Computed values

| crystal | space group | system | functional | remark | result | lab value |
|---|---|---|---|---|---|---|
| osmium | P6_3/mmc | unsupported (11-20) film with a thickness of 1.78 nm, made, conduction along [0001] at 300 K, 13 atomic planes thick | r²SCAN | not checked against measurements; the relaxation wasn't fully converged; magnetic here, unlike the bulk, perhaps spuriously; functionals differ widely on its moments | width-normalized ballistic conductance 22.0 G₀/nm; area-normalized ballistic conductance 0.958 ×10¹⁵ S/m²; ballistic conductance per unit area normalised by its bulk value 0.666; ratio of electrical conductivity to that of the bulk for a common constant relaxation time 0.408; majority-spin ballistic conductance fraction G_maj/(G_maj + G_min) 54 % | - |
| β-Ga2O3 | C2/m | Fe on Ga's site, on the 4i site with 6 O neighbours at a mean 2.00 Å | HSE | less sure for a partly filled d or f shell; the host's gap may be too narrow; this method missed its lab check | charge-state transition level (+/0) referenced to the VBM 0.65 eV; charge-state transition level (+/0) under the CBM 3.57 eV; charge-state transition level (0/−) referenced to the VBM 3.76 eV; charge-state transition level (0/−) under the CBM 0.46 eV | Ga2O3 (β, C2/m): defect level below the conduction band 0.8 eV (for Fe, deep acceptor, mainly on octahedral Ga(II) site), defect level below the conduction band 0.8 eV (single crystal, for Fe, acceptor, Fe on Ga site, E2 electron trap, approximate) |
| Sc(Me-amd)3 adsorbed on Al/Sc-terminated Al3Sc(111) | - | Me-amd: N,N'-dimethylacetamidinate | rev-vdW-DF2 | - | d(Sc_ads–Al_surf), shortest 2.97 Å; shortest bond between an Sc atom of the adsorbate and an Sc atom of the surface 3.54 Å; d(N_ads–Sc_surf), shortest 2.29 Å; d(N_ads–Al_surf), shortest 2.04 Å; longest Sc–N bond in the adsorbed species 2.44 Å; longest C–N bond in the adsorbed species 1.48 Å | - |
| reaction NiCp2* → Ni(cyclo[CCHCHCHCH])(Cp)* + H* on Ni/Si-terminated NiSi(111) | - | - | rev-vdW-DF2 | this method missed its lab check | E_TS − E_IS, with the adsorbed reactant as initial state 0.97 eV; E_TS − E(gas-phase reactant) -0.93 eV | - |
| Al0.83Sc0.17N (wurtzite), Y content 12.5% of cation sites | - | fully relaxed, single Al34Sc8Y6N48 SQS, single domain | GGA-PBEsol | not checked against measurements | elastic stiffness constant C11 276 GPa; elastic stiffness constant C12 144 GPa; elastic stiffness constant C13 125 GPa; elastic stiffness constant C33 208 GPa; elastic stiffness constant C44 90 GPa | - |
| SiO2 (amorphous) | - | reaction Si-O + HBr → Si-Br + H-O of one molecule with one Si-O bond, attack on the Si of an SiO4 unit at one 1.63 Å bond chosen for a low saddle point, leaving O shared by 2 Si with a bridging angle of 122° | r²SCAN+rVV10 | this method missed its lab check on reaction energies; a learned potential made the glass | energy change on reaction, starting from the free gas and the gas-free glass (negative when favoured) 0.46 eV | - |
| polar orthorhombic (Pca21) Hf0.5Zr0.5O2 with Dy on 6.25% of the cation sites and compensating vacancies on 1.56% of the O sites | - | stress-free, one quasi-random Hf15Zr15Dy2O63 cell, uniform polarization reversal with oxygen crossing the cation planes, through Pbcm | r²SCAN+rVV10 | 4f levels left out | volume per cation site at the transition state 33.15 Å^3; theoretical energy gap (at the transition state) 3.83 eV | - |
| Sn_5 supported on hydroxylated α-Al2O3 (0001) with 15.3 bridging OH/nm² | - | no reaction with the surface | rev-vdW-DF2 | the same calculation in r2SCAN+rVV10 missed its lab check; may include a change of the surface itself; the flat form isn't level | energy of the heaped or upright form less the flat-lying form -0.49 eV | - |
| oxygen vacancy in amorphous In–Ga–O (In:Ga = 1:2) | - | model 6 (180 atoms/cell) | HISS | a learned potential made the glass; not checked against measurements; the highest saddle's energy is only estimated; corrected for the glass's own relaxation | long-range migration enthalpy E_m from the ground-state site, q = +2 1.86 eV | - |
| amorphous In-Ga-Zn-O (In:Ga:Zn = 2:1:1) | - | Ga atom (neighbours O at 1.84, 1.86, 1.87 and 1.89 Å; nearest metal In at 3.06 Å; 2.47 Å from the defect) at interstitial H (charge 0; as H on metal; nearest metals In at 1.9 Å, Ga at 2.5 Å, In at 3.0 Å, Zn at 3.2 Å and In at 3.3 Å) | r²SCAN | a learned potential made the glass; the structure isn't a minimum in HSE06; this method's Ga and In couplings were 30 to 70% too small in two measured radicals; the isotropic part lacks core polarization; this form is never the stable one in HSE06 | isotropic hyperfine coupling a_iso of gallium-69 -28.9 MHz; smallest-magnitude principal value of the ⁶⁹Ga hyperfine tensor -28.2 MHz; intermediate-magnitude principal value of the ⁶⁹Ga hyperfine tensor -28.8 MHz; largest-magnitude principal value of the ⁶⁹Ga hyperfine tensor -29.9 MHz | - |
| the gas-phase reaction SnCl2(NH2)2 → SnCl(NH2)2 + Cl | - | - | a collision-limit estimate on ωB97M(2)//PBE0-D3(BJ) | not checked against measurements | maximum possible log10 k∞ at 200 °C, k∞ in s⁻¹ -23.8; maximum possible log10 k∞ at 300 °C, k∞ in s⁻¹ -16.7; maximum possible log10 k∞ at 400 °C, k∞ in s⁻¹ -11.7 | - |
| reaction TiCp2* → Ti(cyclo[CCHCHCHCH])(Cp)* + H* on Al-terminated Al3Ti(110) | - | - | optB88-vdW//rev-vdW-DF2 | the same calculation in rev-vdW-DF2 missed its lab check; a bond is so stretched that an adsorbate may be little more than its pieces; the barrier may be too low, as DFT didn't follow the whole path | E_TS − E_IS, with the adsorbed reactant as initial state 0.77 eV | - |
| the gas-phase dissociation GeMe2Cl⁺ → GeMe2 + Cl⁺ | - | - | ωB97M-V//ωB97X-D3(BJ) | not checked against measurements; a structure keeps a stray imaginary mode | ΔE of dissociation at 0 K 9.20 eV | - |
| clean Mo(110) | - | reaction [C5H7O2]* + Mo(MeCp)(CO)2(NO) → [C5H7O2]Mo(MeCp)(CO)(NO)* + CO (Mo(MeCp)(CO)2(NO) = dicarbonyl(methylcyclopentadienyl)(nitrosyl)molybdenum) at a full inhibitor layer of acetylacetone (enol) (bound by Hacac → C5H7O2* + ½ H2; 3.3 per nm²), supercell area 1.54 nm², p_gas = 10 Pa | transition-state theory on r²SCAN+rVV10 | not checked against measurements; an unconfirmed saddle; with estimated vibrations | lg(r_net / s⁻¹) per site, competing pathways excluded, T = 150 °C -27.7; lg(r_net / s⁻¹) per site, competing pathways excluded, T = 250 °C -23.3; lg(r_net / s⁻¹) per site, competing pathways excluded, T = 350 °C -20.2 | - |
| amorphous In-Ga-Zn-O (In:Ga:Zn = 4:2:3) | - | In atom (bonded to 6 O at 2.10 to 2.39 Å), pristine, quenched model 4 | r²SCAN | such values missed their lab check, which had only other elements; a learned potential made the glass | ¹¹⁵In quadrupolar coupling constant C_Q -150 MHz; electric field gradient asymmetry parameter 0.21 | - |
| gas-phase reaction CH3CCC(CH3)O → CH3C(O)CCCH2 + H | - | - | RPBE//PBE0-D3(BJ) | not checked against measurements | 298 K enthalpy of reaction 339.3 kJ mol⁻¹ | - |
| B2H6 on clean amorphous InGaZnO4 | - | intact molecule, surface coverage 0.86 nm^-2 | rev-vdW-DF2//r²SCAN+rVV10 | not checked against measurements; one small patch, and a learned potential made the glass; at best metastable, as a reacted form is lower in r2SCAN+rVV10 | adsorption energy E_ads (negative = exothermic) -0.62 eV | - |
| SrNi12B6 | R-3m | at the r2SCAN equilibrium geometry | LAK + Boltzmann transport with a constant relaxation time | the same calculation in r2SCAN missed its lab check on Hall coefficients for a constant mean free path | ordinary Hall effect (OHE) coefficient in a weak a-axis magnetic field at 295 K (negative for electrons) -1.42 ×10⁻¹⁰ m³/C; low-field ordinary Hall coefficient R_H at 295 K for B ∥ c -0.785 ×10⁻¹⁰ m³/C; low-field ordinary Hall constant at 295 K, averaged over field directions (positive if hole-like) -1.21 ×10⁻¹⁰ m³/C | - |
| 3C-carborundum | F-43m | interstitial Au atom, defects of charge +1 at 1 × 10²⁰ cm⁻³, no scattering by free electrons or holes | PBEsol (partly with r²SCAN force constants) + T-matrix and Boltzmann transport | the same calculation in r2SCAN missed its lab check on dopants that give free carriers; the defect's scattering is probably a little low; from a small supercell, whose images affect the defect strongly | lattice thermal conductivity κ_L at 300 K with the defect modeled as a massless force-constant perturbation 241 W/mK | - |
| gaseous HfClBr2⁺ | - | singlet, cation of: dibromochlorohafnium | ωB97X-D3(BJ) | - | ω_1 (harmonic, 6 modes in ascending order) 59 cm⁻¹; ω_2 (harmonic, 6 modes in ascending order) 77 cm⁻¹; ω_3 (harmonic, 6 modes in ascending order) 95 cm⁻¹; ω_4 (harmonic, 6 modes in ascending order) 299 cm⁻¹; ω_5 (harmonic, 6 modes in ascending order) 324 cm⁻¹; ω_6 (harmonic, 6 modes in ascending order) 448 cm⁻¹ | - |
| gaseous SnI2 | - | name: tin diiodide | ωB97M-V//ωB97X-D3(BJ) | - | energy change on relaxation and rearrangement of the cation after vertical ionization -0.31 eV; E(anion//anion) − E(anion//neutral) -0.27 eV | - |
| pristine TiN(100) | - | reaction Ru(PhEt)(Et-chd) → Ru(PhEt)* + Et-chd* (Ru(PhEt)(Et-chd) = (1-ethyl-1,4-cyclohexadiene)(ethylbenzene)ruthenium) at a full inhibitor layer of aniline (bound by aniline → C6H6N* + ½ H2; 4.5 per nm²), less one molecule per cell,, simulation cell cross-section 1.78 nm² | optB88-vdW//r²SCAN+rVV10 | not checked against measurements; its electronic state is in doubt | reaction energy with the products still adsorbed, referenced to the separated reactants -1.11 eV | - |
| amorphous In-Ga-Zn-O (In:Ga:Zn = 3:1:2) | - | O atom (bonded to 2 In and 1 Ga; 2.90 Å from the defect) at an O vacancy holding one H (charge +1; as H on metal; the missing O was bonded to 1 In, 1 Ga and 2 Zn; nearest metals Ga at 1.7 Å, In at 2.2 Å, Zn at 2.9 Å, Zn at 3.0 Å and Zn at 3.0 Å) | r²SCAN | such values missed their lab check; a learned potential made the glass; includes a lasting rearrangement of the glass | ¹⁷O quadrupolar coupling constant C_Q 5.65 MHz; electric field gradient asymmetry parameter 0.42 | - |
| amorphous In-Ga-Zn oxide (In:Ga:Zn = 2:2:1) | - | O atom (bonded to 2 In and 2 Ga at 1.88 to 2.39 Å), defect-free, quenched sample 3 | r²SCAN | such values missed their lab check; a learned potential made the glass | ¹⁷O quadrupolar coupling constant C_Q 2.60 MHz; electric field gradient asymmetry parameter 0.68 | - |
| Ge-Ge bond-breaking attack of HF2⁻(aq) on the Ge(OH)3-GeH3 cluster model of germanium | - | extra explicit waters: 3, etchant: 1 M, mechanism: associative | ωB97M-V/SMD//B3LYP-D4 | this method missed its lab check; the change with temperature is unreliable; ωB97M-V's barriers for Ge and SiGe are far above those from measured etch rates | Gibbs energy of activation at 80 °C taken as the largest increase from the reactants or any preceding minimum 146.8 kJ mol⁻¹; log10 of the reaction rate per bond in 1/s from the Eyring equation at 80 °C with 1 M etchant -8.8 | - |
| gas-phase abstraction Si(CH3)3(N(CH3)2) + H → Si(CH2)(CH3)2(N(CH3)2) + H2 | - | - | PW6B95-D3(BJ)//ωB97X-D3(BJ) | - | H(products) − H(reactants) at 298 K -11.0 kJ mol⁻¹ | - |
| perovskite SrTiO3 with 1 Hf for Ti in 4 formula units | - | (111) film at +2% biaxial strain, space group P1, pseudocubic axes a ≤ b ≤ c | r²SCAN+rVV10 | not checked against measurements; for one orientation of the dopants | unit-cell edge length a 3.973 Å; b 3.977 Å; cell parameter along the c axis 3.999 Å; cell volume divided by the number of formula units 63.16 Å^3; average M–X–M angle between connected octahedra 167.2 °; max. cell-angle deviation from 90° 1.4 ° | - |
| 0.25 ML O(hcp)/Ru(0001)-(2×2) | - | C atom (in C6H5S; bonded to H and 2 C, and to Ru of the surface; C-C 1.41 to 1.44 Å, C-surface Ru 2.36 Å) of reacted PhSH (split into C6H5S (on O and Ru) and H (on Ru)), surface coverage 0.99 nm⁻² | r²SCAN ΔSCF on r²SCAN+rVV10 geometries | its lab check passed, but had no case like this; other products may be lower | binding energy E_b of the carbon 1s level with respect to the Fermi energy after calibration to one experimental line 284.34 eV | - |
| the reactant complex of the gas-phase protolysis AlH(CH3)2 + HCOOH → Al(HCOO)(CH3)2 + H2 | - | singlet | ωB97X-D3(BJ) | - | internuclear distance R(H–H) of the bond created by the reaction 1.34 Å; H–H Mayer bond order (bond formed in the reaction) 0.23 | - |
| the aqueous cleavage of the Si-Si bond of Si(OH)3-SiH3 (a cluster model of silicon) by HF | - | 4 further explicit waters, etchant at 1 mol/L, associative path | ωB97M-V/SMD//B3LYP-D4 | this method missed its lab check | contribution of the gas-phase electronic energy to Δ‡G at T = 25 °C 21.5 kJ mol⁻¹; solvation part of ΔG_act (continuum model, T = 25 °C) -13.6 kJ mol⁻¹; ZPE contribution to ΔG‡ at 25 °C 6.8 kJ mol⁻¹; thermal enthalpy term ΔH‡_therm of the Gibbs energy of activation at 25 °C 0.2 kJ mol⁻¹; contribution of the entropy of activation to ΔG‡ at 25 °C (−TΔS‡) 51.1 kJ mol⁻¹ | - |
| monoclinic (P21/c) HfO2 with Si on 6.25% of the cation sites | - | clamped to the polar phase's (111) plane at -3% biaxial strain, in its own lowest orientation, one quasi-random Hf30Si2O64 cell | r²SCAN+rVV10 | not checked against measurements; the monoclinic phase is strongly distorted | theoretical energy gap (counting any defect levels) 4.96 eV | - |
| the reaction AlH(dmap)* → Al(dmap)* + H* on Al/Ni-terminated NiAl(110) | - | dmap: 1-dimethylamino-2-propoxide | harmonic transition-state theory on RPBE//rev-vdW-DF2 | - | log10(k_f/s⁻¹) at 200 °C 13.0; log10(k_f/s⁻¹) at 300 °C 13.1; log10(k_f/s⁻¹) at 400 °C 13.1; log10(k_rev/s⁻¹) at 300 °C, per site at unit coverages 9.8 | - |